First-principles data

lone Ti atom adsorbed on Mo(110) with both in-plane lattice constants expanded by 3%
functional: PBEsol
remark: not checked against measurements
lowest-barrier direction's hop activation energy: 0.306 eV

anion-doped polar o-HfO₂ with 3.12% of the anion sites occupied by N and 1.56% of the O sites vacant as charge compensation, film normal (111), -2% biaxial strain, Hf₃₂O₆₁N₂ supercell, collective polarization reversal by polar-spacer layer role swap
functional: r2SCAN+rVV10
mean anion–cation relative displacement: 0.573 angstrom
average dynamical charge per anion along the switching path: -1.99 e

TaBr₅* dissociation into TaBr₄* and Br* on Si-terminated TaSi₂(101̄2) with 6.5 preadsorbed I atoms per nm², surface cell area 1.53 nm²
functional: harmonic transition-state theory on optB88-vdW//rev-vdW-DF2
remark: the same calculation in rev-vdW-DF2 missed its lab check on clean surfaces' barriers; the surface itself rearranges; an adsorbed state may be short-lived; the layer rearranges into a higher form than its reference, and a lower one may exist; the search may have missed a lower arrangement of the layer; only an estimate, as no saddle converged; may be too fast, as any rise to the separated fragments isn't counted
log10 k_fwd (s⁻¹) at 200 °C: -4.2
log10 k_fwd (s⁻¹) at 300 °C: -1.2
log10 k_fwd (s⁻¹) at 400 °C: 0.9

bare surface of amorphous InGaZnO₄, band of the symmetric C-H stretch of CH3 bonded to Ga (one mode per cell) at the reacting site after the step AlMe2* → AlMe* + Me* (earlier: AlMe3 monomer dissociates at its bond to Me), cell area 1.2 nm²
functional: PBEsol
remark: not checked against measurements; one small patch, and a learned potential made the glass; the product may have lower forms; rough, from few k-points
integrated IR absorption intensity per cell, summed over both in-plane polarisations: 0.5 km/mol

amorphous In-Ga-Zn-O (In:Ga:Zn = 3:2:1), O atom (bonded to 2 In and 2 Ga at 1.86 to 2.18 Å), quenched, defect-free, sample ID 5
functional: LAK on r2SCAN geometries
remark: such values missed their lab check; a learned potential made the glass
¹⁷O C_Q: -1.88 MHz

Si(100)-2×1 fully terminated by H–Si–Si–H dimers, reaction Si-H* + W(NtBu)2(NMe2)2 → Si-NMe2* + WH(NtBu)2(NMe2) (ligand's swap with surface hydrogen), 1.18 nm² supercell
functional: transition-state theory on r2SCAN+rVV10
remark: not checked against measurements
log10 of the first-order rate constant in s⁻¹ for barrier crossing from the adsorbed state at 100 °C: -1.1
log10 of the first-order rate constant in s⁻¹ for barrier crossing from the adsorbed state at 200 °C: 1.6
log10 of the first-order rate constant in s⁻¹ for barrier crossing from the adsorbed state at 300 °C: 3.5
log10 of the first-order rate constant in s⁻¹ for barrier crossing from the adsorbed state at 400 °C: 4.7

the aqueous equilibrium [NbO(C6H5O2)(OH)2(H2O)] + C6H6O2 ⇌ [Nb(C6H4O2)(C6H5O2)(OH)2(H2O)] + H2O, ligand, in any protonation state: catecholate
functional: ωB97M-V/SMD//B3LYP-D4 with no outer waters
remark: not checked against measurements, and ωB97M-V/SMD's mean absolute error on binding constants is 9.3 log units
decimal logarithm of the equilibrium constant K at 25 °C: 1.1
Δ_rG° at 25 °C: -6.1 kJ mol⁻¹

interstitial H near the interface of nitrided SiO2 on Si0.75Ge0.25(110) strained to Si, depth of 0.5 Å in amorphous SiO₂ from interface 1, 1 N neighbor(s) in charge state +1, 1 Si neighbor(s) in charge state -1
functional: HISS
remark: one site in one model; one charge is only metastable; the H stays a proton, with its electrons on the stack's own atoms; the same calculation in HSE06 missed its lab check
E(+1/0) − E_V, with E_V of Si₀.₇₅Ge₀.₂₅: 1.59 eV

bare monoclinic ZrO2(001), etch step CH3F(g) → CH3 (on 1 O) + F (on 2 Zr) (CH3F breaking its C-F bond), 1.07 nm² cell
functional: RPBE//r2SCAN+rVV10
remark: not checked against measurements; the surface is metastable, as it has a lower form
E_ads of the reactant (negative if bound): -0.08 eV
E(product) − E(separated reactants): -1.59 eV

hydroxylated anatase TiO2(001), with 4.7 terminal OH per nm², O atom (bonded to H and C, and to Ti of the surface) of intact adsorbed BuOH, coverage 0.78 per nm²
functional: r2SCAN ΔSCF on r2SCAN+rVV10 geometries
remark: the real surface's full reconstruction is left out
O 1s binding energy (referenced to the vacuum level of the adsorbate-free surface, calibrated to one measured line): 539.08 eV
O 1s binding energy shift relative to the substrate peak: 3.43 eV
initial-state component of the O 1s binding energy shift with respect to the substrate line: 1.46 eV
final-state relaxation term in BE(O 1s) − BE(substrate O 1s): 1.97 eV

SiO₂ (silicon dioxide), Si primary knock-on atom (PKA), α-quartz phase, primary knock-on atom with 4 bonds to O, 180 atoms, T = 0 K, initial velocity along [-0.41 0.18 0.24 -1] at 51° to one of its bond vectors, aimed 1.2 Å off the O atom 1.1 Å ahead
functional: r2SCAN molecular dynamics
remark: this method missed its lab check in oxides; from the kinematics of one head-on collision with a free atom
kinematic threshold energy E_th of incident H ions for any lasting lattice damage: 232 eV
kinematic threshold energy E_th of incident He ions for any lasting lattice damage: 71.2 eV
kinematic threshold energy E_th of incident B ions for any lasting lattice damage: 38.7 eV
kinematic threshold energy E_th of incident F ions for any lasting lattice damage: 32.3 eV
kinematic threshold energy E_th of incident Ar ions for any lasting lattice damage: 32.1 eV
kinematic threshold energy E_th of incident As ions for any lasting lattice damage: 39.2 eV

amorphous In-Ga-Zn-O (In:Ga:Zn = 1:4:1), Ga atom (with a share of the trapped electrons; neighbours O at 1.88, 1.89 and 1.97 Å; nearest metal Zn at 2.33 Å; 3.94 Å from the defect) at interstitial H (charge -1; as a hydroxyl; nearest metals Zn at 2.4 Å, Ga at 2.5 Å, Zn at 2.6 Å, Ga at 2.6 Å and In at 3.1 Å)
functional: LAK on r2SCAN geometries
remark: such values missed their lab check; a learned potential made the glass; metals trap two of the electrons, and in HSE06 such forms are almost never as stable as charge +1; includes a lasting rearrangement of the glass
⁷¹Ga NMR quadrupolar coupling parameter C_Q: -30.9 MHz
quadrupolar asymmetry: 0.37

LaF₃ bulk phase (space group P-3c1), etch reaction LaF3(s) + NH3(g) → LaF2(NH2)(g) + HF(g)
functional: HSE06-D3(BJ)//r2SCAN+rVV10
remark: only r2SCAN+rVV10 has a lab check's verdict
overall reaction energy per removed atom: 5.89 eV

third transition state in the aqueous cleavage of the Si-O bond of Si(OSi(OH)3)2(OH)-OSi(OH)3 (a cluster model of SiO2) by water (helped by H3PO4), 3 further explicit waters, etchant at 1 mol/L, associative path; at this point: Si-O breaks
functional: ωB97M-V/SMD//B3LYP-D4
Wiberg bond index (WBI) for the Si-O bond to the departing group: 0.21
IAO atomic charge at the Si centre: 1.93 e
leaving O atom charge (IAO): -0.88 e

V₂N (divanadium nitride) (space group P3̄1m), zinc diffusing by the vacancy mechanism, substituting for V, as a complex with a vacant V site
functional: r2SCAN
remark: a structure wasn't relaxed in its final electronic state
q_Bader(Zn) at the transition state: 0.31 e
transition-state zinc magnetic moment: 0 μ_B
saddle-point relaxation volume: 1.8 Å³
nearest zinc-nitrogen distance at the transition state: 2.09 angstrom
nearest zinc-vanadium distance at the transition state: 2.66 angstrom

gaseous Zn(tBu)2, name: bis(tert-butyl)zinc
functional: G0W0@ωB97X-D3(BJ)//ωB97X-D3(BJ)
remark: not checked against measurements
ionisation energy of occupied level 2, counted from the highest, degenerate levels grouped: 9.9 eV
ionisation energy of occupied level 3, counted from the highest, degenerate levels grouped: 11.5 eV
ionisation energy of occupied level 4, counted from the highest, degenerate levels grouped: 11.6 eV
ionisation energy of occupied level 5, counted from the highest, degenerate levels grouped: 13.0 eV
ionisation energy of occupied level 6, counted from the highest, degenerate levels grouped: 13.4 eV
ionisation energy of occupied level 7, counted from the highest, degenerate levels grouped: 13.5 eV

(010)-oriented β-Ga₂O₃ with a hydroxylated surface (terminal OH: 5.8 × 10¹⁴ cm⁻², bridging OH: 5.8 × 10¹⁴ cm⁻²), O atom (in C2H6GaO3; bonded to O and C) of the adsorbed product of the step O-GaMe2* + O3 → O-GaMe(OOOMe)* (earlier: GaMe3 binds at O-H and loses Me as CH4), surface concentration Γ = 0.73 nm⁻²
functional: HSE06 ΔSCF on r2SCAN+rVV10 geometries
remark: its lab check passed, but had no case like this; the product may have lower forms; less sure, as electrons probably drifted into a level that the hole pulls down
O 1s binding energy (referenced to the vacuum level of the adsorbate-free surface, calibrated to one measured line): 538.97 eV
O 1s binding energy shift relative to the substrate peak: 3.22 eV

a-HfO₂ (6.7 F/nm²), C atom (bonded to 3 H and Si; one of 6 alike) of intact adsorbed SiMe3(NHSiMe3), surface concentration Γ = 0.84 nm⁻²
functional: r2SCAN+rVV10
remark: one small patch, and a learned potential made the glass; the surface is metastable, as it has a lower form
length of the C–H bond: 1.09 angstrom
length of the C–Si bond: 1.88 angstrom
height along the surface normal, measured from the adsorbate-free slab's topmost heavy atom: 2.6 angstrom

a-Ta₂O₅ with OH coverage of 4.7 nm⁻², O atom (in C9H21O3Ti; bonded to C and Ti; accepting an H bond from O; one of 3 alike) of the adsorbed product of the step O-H* + Ti(OiPr)4 → O-Ti(OiPr)3* + iPrOH, surface concentration Γ = 0.79 nm⁻²
functional: HSE06 ΔSCF on r2SCAN+rVV10 geometries
remark: not checked against measurements; one small patch, and a learned potential made the glass; the surface is metastable, as it has a lower form; the product may have lower forms
O 1s XPS chemical shift vs. O bonded to C and Ti in gaseous Ti(O-i-Pr)4: -0.59 eV

the aqueous oxidation of the Al-As bond of AlCl2(H2O)-AsH2 (a cluster model of AlAs) by H2O2, 3 further explicit waters, etchant at 1 mol/L, multistep oxidation
functional: ωB97M-V/SMD//B3LYP-D4
remark: this method missed its lab check; includes the metal's uptake of water; the metal may hold too few waters
ΔE_elec of the reactant complex vs. separated reactants: -58.7 kJ mol⁻¹
first transition-state electronic energy relative to separated reactants (H-transfer step): -9.0 kJ mol⁻¹
electronic energy of the first intermediate relative to the separated reactants (with the bond whole and no new group other than water on the metal): -111.0 kJ/mol
electronic energy of the second transition state (formation of the Al–O bond) with respect to the isolated reactants: -77.9 kJ mol⁻¹
ΔE_el of INT2 vs. separated reactants (scissile bond intact, new non-aqua ligand on the metal): -97.5 kJ mol⁻¹
E(TS3) − E(separated reactants) for the step with 2 H transfers: -65.1 kJ mol⁻¹

a-Ga-Zn-O (cation ratio Ga:Zn = 1:2), Ga atom (bonded to 5 O; to 4 O without the defect; 3.44 Å from the defect) at interstitial H (charge -1; as a hydroxyl; nearest metals Zn at 2.4 Å, Zn at 2.5 Å, Zn at 2.6 Å, Zn at 2.6 Å and Ga at 3.2 Å)
functional: HSE06 on r2SCAN geometries
remark: such values missed their lab check; a learned potential made the glass; metals trap two of the electrons, and in HSE06 such forms are almost never as stable as charge +1; includes a lasting rearrangement of the glass
⁷¹Ga NMR quadrupolar coupling parameter C_Q: 17.0 MHz

adsorbate-free Co(0001), surface Co atom (bonded to 9 Co, and to Hf of the adsorbate; 0.2 Å below the adsorbate-free surface's top heavy atom) beside intact adsorbed HfBr4, surface concentration Γ = 1.19 nm⁻²
functional: RPBE ΔSCF on r2SCAN+rVV10 geometries
remark: its lab check passed, but had no case like this; about the mean of a spin-split line
Co 2p3/2 binding energy shift relative to the substrate peak: 0.11 eV

Zn_S in free-standing monolayer 2H-WS₂
functional: HSE06
remark: such sites, shapes and spins missed their lab check
total magnetic moment (spin only) in charge state -1: 1 μ_B
shortest Zn–W bond length, charge state -1: 2.57 angstrom
net Bader charge of Zn in the -1 charge state: 0.33 e

gaseous MoF5(SH), name: pentafluoro(sulfanyl)molybdenum
functional: G0W0@ωB97X-D3(BJ)//ωB97X-D3(BJ)
remark: not checked against measurements
ionisation energy of occupied level 13, counted from the highest, degenerate levels grouped: 23.7 eV
ionisation energy of occupied level 14, counted from the highest, degenerate levels grouped: 36.4 eV
ionisation energy of occupied level 15, counted from the highest, degenerate levels grouped: 37.3 eV